According to r²SCAN molecular dynamics, one impact of a neutral 25 eV Ar atom on hydroxylated monoclinic HfO2(-111), with 2.3 terminal OH and 2.3 bridging OH per nm², after adding 6.1 HF per nm² (incident along the normal, aimed at a point 0.1 Å from the highest Hf atom, on a line that passes 1.56 Å from H 0.9 Å above the top and 1.62 Å from H 0.8 Å above the top, slab at 0 K, depths below the host's highest atom, negative above it) (remark: the total energy wasn't well conserved; one trajectory, not a mean) has a kinetic energy of the slab (at 42.8 fs) of 16.05 eV, a kinetic energy of the slab (at 58.7 fs) of 16.40 eV, a kinetic energy of the slab (at 96.1 fs) of 9.53 eV, a kinetic energy of the slab (at 160.9 fs) of 8.11 eV, a kinetic energy of the slab (at 282.1 fs) of 7.96 eV and a kinetic energy of the slab (at 362.7 fs) of 6.46 eV. According to r²SCAN molecular dynamics, one impact of a neutral 50 eV Ar atom on β-Si3N4(0001) (clean, reconstructed surface) (perpendicular impact on a slab at 0 K, lateral offsets of 0.67 Å from N lying 0.5 Å below the uppermost host atom and 1.64 Å from Si lying 0.9 Å below it, depth negative above that atom) (remark: one trajectory, not a mean) has a kinetic energy of the slab (at 494.5 fs) of 4.10 eV.